[DFT (r2SCAN)] HfZrO4 in Pc, Ta on Hf's site next to interstitial O, polar orthorhombic phase, Hf and Zr in alternate (001) planes, charge -1 (remark: such values missed their lab check, which had only other elements): initial-state Zr 3d core-level shift ΔEB with respect to the perfect crystal for the atom at 2.5 Å from the defect centre = -0.03 eV, initial-state Zr 3d core-level shift ΔEB with respect to the perfect crystal for the atom at 2.7 Å from the defect centre = 0.05 eV, initial-state Zr 3d core-level shift ΔEB with respect to the perfect crystal for the atom at 3.0 Å from the defect centre = -0.01 eV, initial-state Zr 3d core-level shift ΔEB with respect to the perfect crystal for the atom at 5.5 Å from the defect centre = -0.19 eV